Crystal, Case, Functional, Remark, Result
bare W(110), "reaction [CHO2]* + MoCl5 → Cl* + [CHO2]MoCl4* at a full inhibitor layer of HCOOH (bound by HCOOH → CHO2* + ½ H2; 7.4 per nm²), 1.48 nm² cell, gas at 10 Pa", transition-state theory on optB88-vdW//r²SCAN+rVV10, not checked against measurements; with estimated vibrations, "activation energy of the reaction from the adsorbed state, from the local Arrhenius slope at 400 °C 1.50 eV; log10 k_fwd (k_fwd in s⁻¹, adsorbed reactant) at 400 °C 2.0; log kb (base 10, backward reaction, s⁻¹) at 400 °C 6.2; log10(forward TOF / s⁻¹) at 400 °C, without the back reaction 1.4"
amorphous Al2O3 surface bearing 7.2 OH groups per nm², "reaction O-H* + Mo(PhEt)2 → O-Mo(PhEt)(PhEt·H)* (Mo(PhEt)2 = bis(ethylbenzene)molybdenum) at a full inhibitor layer of (dimethylamino)trimethylsilane (bound by SiMe3(NMe2) + H* → SiC3H9* + C2H7N; 2.7 per nm²), 1.11 nm² supercell, gas pressure 10 Pa", transition-state theory on rev-vdW-DF2//r²SCAN+rVV10, not checked against measurements; a spectator ligand has slipped on or left its metal; crowded by its periodic images; one patch of a glass that a learned potential made; the slab has a lower form; with estimated vibrations, "activation energy of the reaction from the adsorbed state, from the local Arrhenius slope at 250 °C 4.19 eV; log10 k_fwd (k_fwd in s⁻¹, adsorbed reactant) at 250 °C -28.1; log10(forward TOF / s⁻¹) at 250 °C, without the back reaction -36.2"
methyl-functionalized amorphous SiO2 (model of SiOCH) with 2.8 Si-CH3/nm² and 1.4 OH/nm², "reaction O-H* + HBpin → O-B(pin)* + H2 (HBpin = pinacolborane), 1.45 nm² supercell, gas pressure 10 Pa", transition-state theory on rev-vdW-DF2//r²SCAN+rVV10, this method missed its lab check on sticking probabilities; one patch of a glass that a learned potential made; the slab may have a lower form, "activation energy of the reaction from the adsorbed state, from the local Arrhenius slope at 250 °C 1.55 eV; log10 k_fwd (k_fwd in s⁻¹, adsorbed reactant) at 250 °C -2.4; log kb (base 10, backward reaction, s⁻¹) at 250 °C -11.7; log10 γ (γ = reaction probability per collision) at 250 °C -14.0"
Cu(111) (clean surface), "reaction [C4H9O3P]H* + Hf(NMe2)4 → [C4H9O3P]Hf(NMe2)3* + HNMe2 (Hf(NMe2)4 = tetrakis(dimethylamido)hafnium) at a full inhibitor layer of butylphosphonic acid (bound by BuPO3H2 → PC4H10O3* + ½ H2; 5.4 per nm²), less one molecule per cell,, 1.48 nm² supercell, gas pressure 10 Pa", transition-state theory on r²SCAN+rVV10, not checked against measurements; the reference layer relaxed to a lower form; with estimated vibrations, "activation energy of the reaction from the adsorbed state, from the local Arrhenius slope at 250 °C 1.14 eV; log₁₀ of the Arrhenius prefactor for the surface reaction starting from the adsorbed state, in s⁻¹, at 250 °C 9.9; log10 k_fwd (k_fwd in s⁻¹, adsorbed reactant) at 250 °C -1.0; log kb (base 10, backward reaction, s⁻¹) at 250 °C 12.1; log10 γ (γ = reaction probability per collision) at 250 °C -15.9"